formula & symmetry & method & result \\
\hline
La2IrPtZn & P4/nmm & DFT-r2SCAN & interband ε2 (3 eV) 15; interband ε2 (5 eV) 7.4 \\
Ag2HgGeTeS3 & Cm & r2SCAN+rVV10 & electron mass (along b) 0.11 m_e; electron mass (at 4° from c) 0.13 m_e; electron mass (at 4° from the normal to the bc plane) 0.14 m_e \\
Dy2Ni2Sn & P4/mbm & DFT-r2SCAN & reflectance (450 nm) 54 %; reflectance (550 nm) 53 %; reflectance (633 nm) 57 %; reflectance (650 nm) 57 % \\
Yb3SbI2Br & P4/mmm & DFT-HSE06 & computed band gap 1.21 eV \\